Simulation summary

- MoScSr₂O₆ in P2₁/c: r²SCAN+U net moment 0.10 μB/atom
- V₂Cu₃Bi₄O₁₄ in P1̄: DFT (r2SCAN) net moment 0.00 μB/atom
- brezinaite (Cr3S4) in C2/m: DFT (r2SCAN) net moment 0.00 μB/atom
- Y2MnCrO6 in P21/c: r²SCAN+U net moment 0.00 μB/atom
- trirutile WV₂O₆: r²SCAN+U net moment 0.00 μB/atom
- OsLa₃O₇ in Cmcm: DFT (r2SCAN) net moment 0.00 μB/atom
- Zn2MnPd2O8 in C2/m: DFT (r2SCAN) net moment 0.00 μB/atom
- Cr₄CuGeS₈ in F4̄3m: DFT (r2SCAN) net moment 0.80 μB/atom
- MnLaTeO₆ in C2/c: r²SCAN+U net moment 0.44 μB/atom
- ZnCr2Te4 in Fd-3m: r²SCAN+rVV10 net moment 0.86 μB/atom
- CeRbSe₂ in R3̄m: r²SCAN+rVV10 net moment 0.00 μB/atom
- MnZnLa₂O₆ in C2/m: r²SCAN+U net moment 0.00 μB/atom